According to r²SCAN on r²SCAN+rVV10 geometries, a Hf atom (in C7H11HfN; bonded to N and 5 C, and to 4 O of the surface) of the adsorbed product of the step O-H* + O-Hf(C5H5)(NMe2)2* → (O)2Hf(C5H5)(NMe2)* + HNMe2 (earlier: HfCp(NMe2)3 binds at O-H and loses NMe2 as HNMe2) on hydroxylated monoclinic HfO2(-111), with 2.3 terminal OH and 2.3 bridging OH per nm² (coverage 0.76 per nm²) (remark: the product may have lower forms) has a Bader charge on Hf in the ground state of 2.42 e, a q_Bader(Hf) with the core hole (hole charge included) of 2.44 e and an extra electrons in the adsorbate's Bader volumes with the core hole relative to the ground state (overestimate of charge transfer) of 0.48.